With LDA, we obtain for Rb2NaLiTe2 (P-4m2) a computed widest gap in the density of states around E$_{F}$ of 1.889 eV and a computed gap between the highest occupied and lowest unoccupied levels of 1.889 eV.

With Hartree-Fock, we obtain for monoclinic CoLi$_{17}$O$_{18}$ (Cm, #8) (short dopant–dopant distance) a computed widest gap in the density of states around E$_{F}$ of 11.95 eV and a computed gap between the highest occupied and lowest unoccupied levels of 11.95 eV.

With optB86b-vdW, we obtain for $\mathrm{Cl_{O}}$ (site 2 of 3) in α-ZrBaP$_{2}$O$_{8}$ (C2/m, #12) (substitution level 1/32) a computed widest gap in the density of states around E$_{F}$ of 4.100 eV and a computed gap between the highest occupied and lowest unoccupied levels of 0.184 eV.

With DD-RSH-CAM, we obtain for orthorhombic Al$_{3}$In$_{2}$P$_{2}$As$_{3}$ (Imm2, #44) a computed widest gap in the density of states around E$_{F}$ of 1.783 eV and a computed gap between the highest occupied and lowest unoccupied levels of 1.783 eV.

With HISS+SOC, we obtain for a neutral Te vacancy (site 1 of 6) in ScSb5Se3Te6 (P1) (30-atom cell) a computed widest gap in the density of states around E$_{F}$ of 0.873 eV and a computed gap between the highest occupied and lowest unoccupied levels of 0.873 eV.

Calculations on $\mathrm{S_{O}}$ (4-fold site) in monoclinic ThLi$_{2}$Rb$_{2}$O$_{4}$ (C2/m, #12) (substitution level 1/16) with DD-RSH-CAM yield a computed widest gap in the density of states around E$_{F}$ of 6.333 eV and a computed gap between the highest occupied and lowest unoccupied levels of 6.333 eV.

With DD-r2SCANH, we obtain for Ce substituting for Ba in rock-salt BaO (Fm-3m) (12.5% Ce) (remark: doubtful: the moment doesn't fit the electron count, so bands are partly filled on this k-mesh) a computed widest gap in the density of states around E$_{F}$ of 1.643 eV, a computed gap between the highest occupied and lowest unoccupied levels of 0.000 eV, a net μ$_{spin}$ per cell of 1.25 Bohr magnetons and a largest atomic spin magnetic moment of 0.979 Bohr magnetons. Experimentally, undoped BaO (cubic, Fm-3m) has a band gap of 3.8 eV (300 K).

Calculations on Na2MnSiO4 (Pc) with r²SCAN yield a computed widest gap in the density of states around E$_{F}$ of 2.008 eV and a computed gap between the highest occupied and lowest unoccupied levels of 2.008 eV.